Calculations on interstitial B in 2H-WSe2 [P63/mmc] with DD-RSH-CAM yield a closest boron–tungsten distance, charge state +1 of 1.99 Å, a closest boron–tungsten distance, charge state 0 of 2.04 Å and a closest boron–tungsten distance, charge state -1 of 2.12 Å.